First-principles data

ordered CdTe0.5Se0.5 in #99 | rev-vdW-DF2 (remark: doubtful) | density of states N(E) averaged over approximately EF ± 0.4 eV 0.293 states/eV per atom
HfSeTe in #11 | GGA-PBEsol | density of states N(E) averaged over approximately EF ± 0.4 eV 0.169 states/eV per atom
Ta2NbCN2 in Cm, Cm order with 67% unlike pairs | optB88-vdW | density of states N(E) averaged over approximately EF ± 0.4 eV 0.244 states/eV per atom
ordered FeSn0.5Si0.5 in #187, using the Fe2GeSi cell parameters | GGA-PBEsol | density of states N(E) averaged over approximately EF ± 0.4 eV 0.801 states/eV per atom | spin polarization around the Fermi energy -60.49 % | highest spin magnetic moment among all atomic sites 1.111 Bohr magnetons
HfSe8Ti2V in #47 | r²SCAN | density of states N(E) averaged over approximately EF ± 0.4 eV 0.342 states/eV per atom | spin polarization around the Fermi energy 56.82 % | highest spin magnetic moment among all atomic sites 1.586 Bohr magnetons
Hf5N6Zr in #187, -3% (0001) biaxial strain | GGA-PBEsol | density of states N(E) averaged over approximately EF ± 0.4 eV 0.278 states/eV per atom | total energy per atom referenced to zero strain 45.03 meV atom⁻¹ | mean in-plane stress (negative in compression) -20.73 GPa
NbS7SeW3 in #156 | revTPSS | density of states N(E) averaged over approximately EF ± 0.4 eV 0.206 states/eV per atom
CoFe2MnNi8 in #25 | WC | density of states N(E) averaged over approximately EF ± 0.4 eV 0.831 states/eV per atom | spin polarization around the Fermi energy -39.37 % | highest spin magnetic moment among all atomic sites 3.190 Bohr magnetons
Pt6Si5 in #11, uniaxially strained by -2% along [010] | r²SCAN | density of states N(E) averaged over approximately EF ± 0.4 eV 0.143 states/eV per atom | total energy per atom referenced to zero strain 2.920 meV atom⁻¹ | uniaxial stress (tension positive) -3.087 GPa
ZrMo2ReS8 in P3m1, -1.2% biaxial strain in the (0001) plane | GFN1-xTB (tight binding) (remark: doubtful: it relaxed to a cell whose proportions differ from the given one's by over 8%) | density of states N(E) averaged over approximately EF ± 0.4 eV 0.259 states/eV per atom | total energy per atom referenced to zero strain 3.235 meV atom⁻¹ | mean in-plane stress (negative in compression) -2.337 GPa
CoMn2Ni in #47 | GGA-PBEsol | density of states N(E) averaged over approximately EF ± 0.4 eV 1.255 states/eV per atom | highest spin magnetic moment among all atomic sites 2.212 Bohr magnetons
orthorhombic IrSi | DFT-LDA | density of states N(E) averaged over approximately EF ± 0.4 eV 0.367 states/eV per atom
Hf4Nb2CN5 in P-3m1 | TPSS | density of states N(E) averaged over approximately EF ± 0.4 eV 0.238 states/eV per atom
HfSi8TaTi6 in #25 | TPSS | density of states N(E) averaged over approximately EF ± 0.4 eV 0.591 states/eV per atom
Co6GeSi5 in #25 | GGA-PBEsol | density of states N(E) averaged over approximately EF ± 0.4 eV 0.695 states/eV per atom | spin polarization around the Fermi energy -5.71 % | highest spin magnetic moment among all atomic sites 0.417 Bohr magnetons
Co8Cu2TaTi in #160, uniaxially strained by -3% along [0001] | GGA-PBEsol | density of states N(E) averaged over approximately EF ± 0.4 eV 1.237 states/eV per atom | spin polarization around the Fermi energy -46.61 % | highest spin magnetic moment among all atomic sites 1.074 Bohr magnetons | total energy per atom referenced to zero strain 9.185 meV atom⁻¹ | uniaxial stress (tension positive) -8.591 GPa
C3Hf5N3Nb in #156 | PW91+SOC | density of states N(E) averaged over approximately EF ± 0.4 eV 0.260 states/eV per atom
C6Hf2Ta3W in #8 | optB88-vdW | density of states N(E) averaged over approximately EF ± 0.4 eV 0.320 states/eV per atom
Hf3ReS4Se4 in #156, under an applied pressure of 4 GPa | DFT-LDA | density of states N(E) averaged over approximately EF ± 0.4 eV 0.358 states/eV per atom | highest spin magnetic moment among all atomic sites 0.002 Bohr magnetons
Al3C5Ti3 in #194 | GGA-PBE | density of states N(E) averaged over approximately EF ± 0.4 eV 0.135 states/eV per atom
CuCrTiS4 in Imma | r²SCAN | density of states N(E) averaged over approximately EF ± 0.4 eV 0.155 states/eV per atom | spin polarization around the Fermi energy 20.61 % | highest spin magnetic moment among all atomic sites 2.976 Bohr magnetons
C6HfNb2Ta2Ti in #156, uniaxially strained by -1.2% along [0001] | DFT-LDA | density of states N(E) averaged over approximately EF ± 0.4 eV 0.303 states/eV per atom | total energy per atom referenced to zero strain 2.250 meV atom⁻¹ | uniaxial stress (tension positive) -5.671 GPa
Cu3Se2Te in P3m1, +3% biaxial strain in the (0001) plane, other dimensions held | GGA-PBE | density of states N(E) averaged over approximately EF ± 0.4 eV 0.376 states/eV per atom
Si4TaTi in #11, P21/m ordering, 33% unlike pairs | DFT-LDA | density of states N(E) averaged over approximately EF ± 0.4 eV 0.399 states/eV per atom | ΔE relative to the P21/m ordered structure (67% unlike pairs) 0.142 meV atom⁻¹